r²SCAN predicts that orthorhombic Mo2NbSi6 in C222 (-2% biaxial strain in the (001) plane) has a density of states within about 0.2 eV of the Fermi level of 0.282 states/eV per atom, an energy relative to the unstrained cell of 16.12 meV/atom and a mean in-plane stress, positive in tension of -9.800 GPa.

SG4 gives tetragonal Al7AgCa2 in P4mm a density of states within about 0.2 eV of the Fermi level of 0.227 states/eV per atom.

LDA predicts that cubic AlCuAuHf in F-43m has a density of states within about 0.2 eV of the Fermi level of 0.317 states/eV per atom and a mean Fermi velocity of 7.156 10⁵ m/s.

PBEsol gives cubic Cr4MoSc in F-43m a density of states within about 0.2 eV of the Fermi level of 0.668 states/eV per atom, a shear modulus (Hill average) of 79.63 GPa, a Young's modulus (Hill average) of 213.2 GPa, an elastic constant C11 of 315.0 GPa, an elastic constant C12 of 172.9 GPa and an elastic constant C44 of 85.93 GPa.

HSE06 gives tetragonal Pd2Zr in I4/mmm (on the lattice of TiPd2) a density of states within about 0.2 eV of the Fermi level of 0.472 states/eV per atom.

r2SCAN+SOC gives tetragonal Mn2SrC2 in I4/mmm a density of states within about 0.2 eV of the Fermi level of 0.351 states/eV per atom, a largest spin moment on one atom of 2.149 μB and a largest orbital moment on one atom, in size of 0.018 μB.

PBEsol gives orthorhombic SnHfSe4 in Cmmm a density of states within about 0.2 eV of the Fermi level of 0.189 states/eV per atom.

PBEsol predicts that OsIr3 in Cmmm has a density of states within about 0.2 eV of the Fermi level of 0.828 states/eV per atom, a mean Fermi velocity of 6.746 10⁵ m/s, a Drude plasma energy (mean over directions) of 9.386 eV and a resistivity times mean free path, ρλ (mean over directions) of 4.300 10⁻¹⁶ Ω m².

PBEsol+SOC gives cubic Pt3ZrB in Pm-3m a density of states within about 0.2 eV of the Fermi level of 0.781 states/eV per atom.

HSE06 gives orthorhombic zirconium disilicide (ZrSi2) in Cmmm a density of states within about 0.2 eV of the Fermi level of 0.253 states/eV per atom.

HSE06 predicts that hexagonal Nb2CSi in P63/mmc has a density of states within about 0.2 eV of the Fermi level of 0.275 states/eV per atom, a shear modulus (Hill average) of 124.7 GPa, a Young's modulus (Hill average) of 316.4 GPa, an elastic constant C11 of 330.8 GPa, an elastic constant C12 of 156.8 GPa and an elastic constant C13 of 177.9 GPa.

HSE06 predicts that MgPSe in Pmn21 has a density of states within about 0.2 eV of the Fermi level of 0.244 states/eV per atom.